With TM, we obtain for monoclinic HfVW2O10 in No. 8 a net moment of 0.05 μB/atom.

With GGA-PBEsol, we obtain for cubic Fe6PtNi in No. 225 (+0.75% biaxial strain parallel to (110)) a density of 10.33 g/cm³, a mean distance to the nearest neighbour of 2.544 Å, a shortest distance from Ni to its first shell of neighbours of 2.544 Å, a longest distance from Ni to its first shell of neighbours of 2.579 Å and a strain normal to the (110) plane of -1.503 %.

Calculations on monoclinic TaVSi6C8 in No. 6 (+3% uniaxial strain parallel to [100]) with MACE-MPA-0 (machine-learned potential) yield a volume of 11.3 Å³/atom.

With MGGAC, we obtain for monoclinic LiTaI6 in No. 12 a hole mass (harmonic mean over directions) of 0.913 m_e.

Calculations on Pd2C in I4/mcm with mBEEF (remark: doubtful) yield a density of states within about 0.2 eV of the Fermi level of 0.461 states/eV per atom.

Calculations on tetragonal Ca2RuZnO6 in No. 87 with GGA-PBEsol yield a net moment of 0.20 μB/atom.

With r²SCAN, we obtain for cubic Mo3IrN in No. 221 a lowest optical phonon at the zone centre (negative if imaginary) of -105.6 cm⁻¹.

With r²SCAN, we obtain for tetragonal TaIr3Al2 in No. 123 a bulk modulus of 270 GPa.